DFT results

Compound  Case  Functional  Remark  Result
self-trapped-hole peroxide center with net charge +2 in amorphous In-Zn mixed oxide ([In]:[Zn] = 1:3)  on atoms near (within a few Å of) an O site of the highest valence state, which started with Zn bonds of 1.91, 1.93, 1.97 and 2.18 Å  DD-PBE0  a learned potential made the glass; not checked against measurements, and a related check on crystals missed; a single hole may be bound too weakly; one site in one model  effective correlation energy U_eff -0.80 eV
hydrogen interstitial near the heterointerface of an amorphous HfO$_{2}$ film on amorphous In$_{3}$GaZn$_{2}$O$_{8}$  on the a-HfO$_{2}$ side, 0.6 Å from interface 1, bonds: 1 O at charge +1, 2 Hf and 1 Zn at charge -1  TASK  one site in one model; the same calculation in HSE06 missed its lab check  Hubbard U of the defect level, U_eff, with q = 0 as the middle charge state -4.09 eV
one C atom replacing Si in the vicinity of the SiO$_{2}$/4H-SiC(1$\bar{1}$00) interface  in 4H-SiC, d = 2.8 Å from interface 1, site CN = 4 (C)  HISS  one site in one model; not converged with the cell's size; the same calculation in HSE06 missed its lab check  Hubbard U of the defect level, U_eff, with q = -1 as the middle charge state 0.04 eV
N on O's site in amorphous In-Ga-Zn oxide (In:Ga:Zn = 1:2:1)  at an O site originally bonded to Zn at 1.99 Å, In at 2.16 Å, Ga at 2.18 Å, In at 2.23 Å  HSE06  a learned potential made the glass; not checked against measurements, and a related check on crystals missed; a single hole may be bound too weakly; one site in one model  effective correlation energy U_eff 1.44 eV
O interstitial in amorphous InGaZnO$_{4}$ (cooling rate 3 K/ps)  at a site where it rests at charge 0 as a peroxide ion, with O bonded to Ga at 2.04 Å, Zn at 2.13 Å, In at 2.27 Å, and O bonded to In at 2.16 Å, In at 2.20 Å  r2SCAN  a learned potential made the glass; not checked against measurements, and a related check on crystals missed; a single hole may be bound too weakly; one site in one model; includes a lasting rearrangement of the glass  effective correlation energy U_eff -0.44 eV
interstitial oxygen in amorphous indium gallium zinc oxide (In:Ga:Zn = 4:1:1)  site optimized at q = 0 to a peroxide unit, with In neighbors 2.22, 2.30 and 2.30 Å from one O and 2.16 and 2.17 Å from the other  HSE06  a learned potential made the glass; not checked against measurements, and a related check on crystals missed; a single hole may be bound too weakly; one site in one model; includes a lasting rearrangement of the glass  effective correlation energy U_eff -0.97 eV
oxygen interstitial near the heterointerface of an amorphous Al$_{2}$O$_{3}$ film on amorphous InGaZnO$_{4}$  0.8 Å into the amorphous InGaZnO4 from interface 1, bonded to 1 O at charge +2, bonded to 1 Al + 1 Ga + 1 Zn at charge -2  HSE06  one site in one model; this method missed its lab check  Hubbard U of the defect level, U_eff, with q = +1 as the middle charge state 0.47 eV
interstitial H near the interface of amorphous Al2O3 on amorphous InGaZn4O7  1.7 Å into the amorphous InGaZn4O7 from interface 2, bonded to 1 O at charge +1, bonded to 2 Zn at charge -1  TASK  one site in one model; its depth differs with its charge; the same calculation in HSE06 missed its lab check  Hubbard U of the defect level, U_eff, with q = 0 as the middle charge state -3.97 eV